| crystal | system | method | remark | result |
|---|---|---|---|---|
| bromine transfer from adsorbed MoO2Br2 to the Si-terminated (10-11) surface of hexagonal MoSi2 to form adsorbed MoO2Br | - | r²SCAN+rVV10//rev-vdW-DF2 | the same calculation in rev-vdW-DF2 missed its lab check | reaction barrier measured from the adsorbed reactant 0.04 eV; transition-state energy relative to the gas-phase reactant -3.84 eV |
| reaction CHC* → C2* + H* on Si-terminated ZrSi2(021) (axes c < a < b) | - | optB88-vdW//rev-vdW-DF2 | the same calculation in rev-vdW-DF2 missed its lab check | reaction barrier measured from the adsorbed reactant 1.27 eV |
| CH2CH(a) → CH2(a) + CH(a) on the ruthenium (10-11) surface | - | r²SCAN+rVV10//rev-vdW-DF2 | the same calculation in rev-vdW-DF2 missed its lab check | reaction barrier measured from the adsorbed reactant 0.79 eV |
| reaction Rh(acac)(cod)* → Rh(acac)* + cod* on Rh(111) precovered with 2.5 CH3 per nm² | 1.57 nm² cell, acac: acetylacetonate, cod: 1,5-cyclooctadiene | RPBE//rev-vdW-DF2 | the layer rearranges into a higher form than its reference, and a lower one may exist; the search may have missed a lower arrangement of the layer; DFT didn't follow the whole path; the reactant is unbound in this method, so this means little | reaction barrier measured from the adsorbed reactant 1.94 eV |
| SiH3OH(a) → SiH3(a) + OH(a) on the molybdenum (111) surface | - | RPBE//rev-vdW-DF2 | it probably has a faster way to split; only an estimate, as no saddle converged | reaction barrier measured from the adsorbed reactant 0.13 eV; transition-state energy relative to the gas-phase reactant -0.95 eV |
| the reaction Al(CH3CH(CH2)CH3)(iPr-amd)* → Al(CH3CH(CH2)CH3)* + iPr-amd* on Al/Ni-terminated NiAl(110) | iPr-amd: N,N'-diisopropylacetamidinate | rev-vdW-DF2 | this method missed its lab check; the saddle has no imaginary mode on a rigid slab; DFT didn't follow the whole path | reaction barrier measured from the adsorbed reactant 0.88 eV |
| elementary step Al(CH3)BrCl* → Al(CH3)Br* + Cl* on the Al-terminated (110) surface of γ-TiAl | - | r²SCAN+rVV10//rev-vdW-DF2 | the same calculation in rev-vdW-DF2 missed its lab check; the slab's lower magnetic state isn't used | reaction barrier measured from the adsorbed reactant 0.26 eV; transition-state energy relative to the gas-phase reactant -1.64 eV |
| TiNBr* dissociation to TiN* + Br* on TiN(100) (N/Ti termination) | - | optB88-vdW//rev-vdW-DF2 | the same calculation in rev-vdW-DF2 missed its lab check | reaction barrier measured from the adsorbed reactant 1.03 eV |
| the reaction Ru(CH3NC(CH3)NCH2)(Me-amd)(CO)2* → Ru(Me-amd)(CO)2* + CH3NC(CH3)NCH2* on Al-terminated RuAl(100) | Me-amd: N,N'-dimethylacetamidinate | RPBE//rev-vdW-DF2 | - | reaction barrier measured from the adsorbed reactant 0.02 eV |
| the reaction TaNBr2* → TaBr2* + N* on N-terminated ε-TaN(10-11) | - | RPBE//rev-vdW-DF2 | the saddle has no imaginary mode on a rigid slab | reaction barrier measured from the adsorbed reactant 1.62 eV |
| reaction TaH(Cp)* → TaH* + (Cp)* on Si-terminated TaSi2(10-12) | - | optB88-vdW//rev-vdW-DF2 | the same calculation in rev-vdW-DF2 missed its lab check | reaction barrier measured from the adsorbed reactant 2.85 eV |
| the reaction SiF3I* → SiF3* + I* on Si-terminated PtSi(011) (axes b < a < c) | - | optB88-vdW//rev-vdW-DF2 | the same calculation in rev-vdW-DF2 missed its lab check | reaction barrier measured from the adsorbed reactant 0.34 eV; transition-state energy relative to the gas-phase reactant -0.11 eV |
| Ti(CH3C(CH2)CH3)Br3* → TiBr3* + CH3C(CH2)CH3* on the Al-terminated Al3Ti(110) surface | - | optB88-vdW//rev-vdW-DF2 | the same calculation in rev-vdW-DF2 missed its lab check | reaction barrier measured from the adsorbed reactant 0.45 eV |
| CHCO(a) → CH(a) + CO(a) on the iridium (211) surface | - | RPBE//rev-vdW-DF2 | - | reaction barrier measured from the adsorbed reactant 0.08 eV |